anatase TiO2 (001) (bulk I41/amd, free-standing slab, 6 cation layers), 2×2 cell, with 8 H2O taken up on each face per 57 Å² cell
functional: PBEsol on r2SCAN+rVV10 geometries
remark: not checked against measurements; these methods wrongly put other TiO2 phases below rutile
energy relative to the bulk rutile (P42/mnm) phase and free H2O at 0 K: -342.2 meV per cation
energy of the crystal that it was cut from relative to the bulk rutile (P42/mnm) phase: -63.4 meV per cation

a free-standing (101) film of 6 cation layers cut from rutile (P42/mnm) GeO2, 2×1 cell, with 1 H2O taken up on each face per 46 Å² cell
functional: LDA on r2SCAN+rVV10 geometries
remark: not checked against measurements
energy relative to the bulk rutile (P42/mnm) phase and free H2O at 0 K: 301.4 meV per cation